Simulation summary

According to DFT (r2SCAN), the 12 Ga atoms in amorphous In-Ga-Zn-O (In:Ga:Zn = 2:1:3) (quenched, defect-free, sample ID 5) (remark: not checked against measurements; a learned potential made the glass) has a standard deviation over atoms of the initial-state Ga 1s shift of 0.18 eV, a lowest initial-state Ga 1s binding-energy shift (relative to their mean) of -0.33 eV and a highest initial-state Ga 1s binding-energy shift (relative to their mean) of 0.20 eV.